| formula | symmetry | system | method | result |
|---|---|---|---|---|
| NbW3 (221) surface | Pm-3n, No. 223 | - | DFT (r2SCAN) | work function φ 4.18 eV |
| PdSi12As6 | R-3 | temperature: 300 | DFT (r2SCAN) | c-axis lattice thermal conductivity at room temperature from the Boltzmann transport equation with r2SCAN 0.38 W m-1 K-1 |